Computed values

1. OH-terminated α-cristobalite SiO$_2$(101) with 4.9 single Si-OH groups per nm², band of the antisymmetric Ru-C stretch of CH bonded to two C and Ru (one mode per cell) at the reacting site before the step O-Ru(EtCp)* + N2H4 → O-Ru(NHNH2)* + EtCpH (earlier: Ru(EtCp)(dmpd) binds at O-H and loses dmpd as Hdmpd; dmpd = 2,4-dimethylpentadienyl), 1.6 nm² cell: DFT-PBEsol (remark: another conformer than in r2SCAN+rVV10) mean internuclear distance r of the bonds taking part in the stretch 2.081 angstrom